Calculated properties

According to r²SCAN, Ti6GeN (space group R-3m, No. 166) has a computed energy band gap of 0.00 eV.
At the r2SCAN+rVV10 level, CaLaCr2O6 (space group Pmn2_1, No. 31) shows a computed energy band gap of 0.00 eV.
According to HSE06, BaPbMnS4 (space group Fdd2, No. 43) has a computed energy band gap of 1.97 eV.
According to HSE06, AgZn2GaSe4 (space group I-42m, No. 121) has a computed energy band gap of 1.84 eV.
At the HSE06 level, NaBa2Al2H11 (space group I4/mmm) shows a computed energy band gap of 3.51 eV.
At the r²SCAN level, BaAlSi5O2N7 (space group P1, No. 1) shows a computed energy band gap of 4.48 eV.
According to HSE06, spinel HgAl2S4 has a computed energy band gap of 2.37 eV.
At the HSE06 level, AgZnGaS3 (space group Cm, No. 8) shows a computed energy band gap of 1.98 eV.
At the HSE06 level, ScAsTe (space group P4/nmm, No. 129) shows a computed energy band gap of 0.00 eV.
According to r²SCAN, yttrium sulfide (space group R-3c, No. 167) has a computed energy band gap of 2.86 eV. In the lab, Y2S3 (monoclinic, P21/m) shows a band gap of 2.58 eV.
According to r2SCAN0, strontium hafnate (space group R-3c, No. 167) has a computed energy band gap of 6.96 eV. Measurements on SrHfO3 (cubic perovskite, Pm-3m) find a band gap of 6.1 eV.
According to HSE06, chalcopyrite BeSiAs2 has a computed energy band gap of 1.66 eV.